{"compound": "MnRuFeAl", "space_group": "R3m, #160", "system": "neutral Fe-on-Mn antisite defect, supercell size: 32 atoms", "method": "GGA-PBEsol", "spin polarisation in the vicinity of the Fermi level [%]": -1.36, "total spin magnetic moment of the cell [μB]": 1.211, "largest on-site spin moment [μB]": 2.475}
{"compound": "FeCo2Pt5Ni2", "space_group": "P4/mmm, #123", "system": "(110) slab, thickness t = 7.6 Å", "method": "BEEF-vdW", "remark": "doubtful: it includes the strain energy of another functional's geometry", "surface energy σ [J m⁻²]": 2.05}
{"compound": "Ba8Sr3CaN4Bi4", "space_group": "I4/mmm", "method": "r²SCAN", "ΔHf [eV atom⁻¹]": -1.01}
{"compound": "CuGeAsSe", "space_group": "R3m, #160", "method": "HSE06", "theoretical energy band gap [eV]": 0.00}
{"compound": "MgTi5N6", "space_group": "C2/m", "system": "Sn substituting for Ti (site 1 of 3), 1 in 15", "method": "GGA-PBEsol", "mean density of states in a window of roughly ±0.4 eV centred on EF [states/eV per atom]": 0.300}
{"compound": "AuPd2InSn2", "space_group": "P-3m1", "method": "r²SCAN", "V/N [Å3/atom]": 20.2}
{"compound": "Ca2Rh2As", "space_group": "P-1", "system": "P substituting for As, 1 in 6", "method": "GGA-PBEsol", "mean density of states in a window of roughly ±0.4 eV centred on EF [states/eV per atom]": 0.363}
{"compound": "Ge3AsP2", "space_group": "C2/m, #12", "system": "2D form, 2-layer stack", "method": "r2SCAN+D3(BJ)", "VBM depth below vacuum [eV]": 5.30}
{"compound": "MnFeGa", "space_group": "I4mm, #107", "method": "r²SCAN", "remark": "doubtful: it relaxed to a cell whose proportions differ from the given one's by over 8%", "V/N [Å3/atom]": 13.7}
{"compound": "CrFe2GaC", "space_group": "P4/mmm, #123", "system": "neutral Ga-on-Fe antisite defect, 30-atom host supercell, chemical potentials taken from the elemental phases", "method": "r²SCAN", "E_form [eV]": 1.35}
{"compound": "HfZr4NbN6", "space_group": "P3m1, #156", "system": "substitutional C on the N site (site 5 of 6), 1 in every 18 substituted", "method": "OFR2", "mean density of states in a window of roughly ±0.4 eV centred on EF [states/eV per atom]": 0.331}
{"compound": "SrNi2Si2N", "space_group": "I4/mmm, #139", "system": "neutral Si-on-Ni antisite defect, supercell size: 30 atoms", "method": "HSEsol", "mean density of states in a window of roughly ±0.4 eV centred on EF [states/eV per atom]": 0.256}